{"compound": "Zr4Au3", "space_group": "I4/mmm", "method": "r²SCAN", "reflectance at 450 nm [%]": 57, "reflectance at 550 nm [%]": 52, "reflectance at 633 nm [%]": 53, "reflectance at 650 nm [%]": 54}
{"compound": "Ti3Zn3O", "space_group": "Fd-3m", "method": "r²SCAN", "shear modulus of elasticity [GPa]": 95.6, "elastic modulus (E) [GPa]": 236, "Poisson's coefficient ν": 0.23, "crystal density [g cm⁻³]": 6.38, "K [GPa]": 148, "universal elastic anisotropy (AU)": 0.01}
{"compound": "mercury zinc telluride HgZn3Te4", "space_group": "Pmn21", "method": "r2SCAN+rVV10", "11 component of the elastic stiffness tensor in Voigt notation [GPa]": 79.4, "12 component of the elastic stiffness tensor in Voigt notation [GPa]": 38.4, "13 component of the elastic stiffness tensor in Voigt notation [GPa]": 28.5, "22 component of the elastic stiffness tensor in Voigt notation [GPa]": 79.6, "23 component of the elastic stiffness tensor in Voigt notation [GPa]": 28.5, "33 component of the elastic stiffness tensor in Voigt notation [GPa]": 97.6}
{"compound": "silver indium telluride AgInTe2", "space_group": "P-4m2", "method": "r2SCAN+rVV10", "in-plane (ab) electron effective mass [mₑ]": 0.056, "electron effective mass me* along the c direction [mₑ]": 0.069}
{"compound": "In5Te", "space_group": "Cm", "method": "r²SCAN", "indium 5s occupation number per atom": 1.3, "mean energy of the filled indium 5s states measured from the Fermi level [eV]": -4.92, "indium 5p occupation number per atom": 1.7, "mean energy of the filled indium 5p states measured from the Fermi level [eV]": -3.31, "tellurium 5s occupation number per atom": 1.7, "mean energy of the filled tellurium 5s states measured from the Fermi level [eV]": -11.61}
{"compound": "magnesium cobalt boride MgCo2B2", "space_group": "Fddd", "method": "r²SCAN", "PDOS(EF) of cobalt 3d orbitals per eV per atom of Co": 0.13, "PDOS(EF) of boron 2p orbitals per eV per atom of B": 0.068}
{"compound": "C13H9MnNO5", "space_group": "Imma", "method": "r2SCAN+rVV10", "mean Bader charge on nitrogen atoms [e]": -0.74, "mean Bader charge on hydrogen atoms [e]": 0.09, "mean Bader charge on manganese atoms [e]": 1.63, "mean Bader charge on carbon atoms [e]": 0.32, "mean Bader charge on oxygen atoms [e]": -1.18}
{"compound": "Pb7TeBr12", "space_group": "R-3", "method": "r2SCAN+rVV10", "electric field gradient (EFG) Vzz at tellurium nuclei [×10²¹ V/m²]": 2.53, "ηQ(Te)": 0.00}
{"compound": "Sr-Pt-Al compound Sr2Pt9Al16", "space_group": "Immm", "method": "r²SCAN", "density of states at the Fermi energy [per eV per atom]": 0.32}
{"compound": "Y3Ni4In7", "space_group": "C2/m", "method": "r²SCAN", "mean Bader charge on yttrium atoms [e]": 1.65, "mean Bader charge on nickel atoms [e]": -0.84, "mean Bader charge on indium atoms [e]": -0.23}
{"compound": "δ-AuSn", "method": "r²SCAN", "bare Drude plasma energy [eV]": 7.45, "minimum unscreened ħω_p over polarizations [eV]": 7.00, "lowest volume plasmon energy Ep [eV]": 11.95, "plasmonic quality factor −ε1/ε2 at 633 nm": 1.3, "αs (opaque sample) [%]": 23, "T_lum (film thickness 10 nm) [%]": 18}
{"compound": "V-Mn-Ru compound V2MnRu5", "space_group": "I4/mmm", "method": "r²SCAN", "minimum manganese–ruthenium bond distance d_min [Å]": 2.65, "dNN(Ru–Ru) [Å]": 2.65, "minimum vanadium–ruthenium bond distance d_min [Å]": 2.65}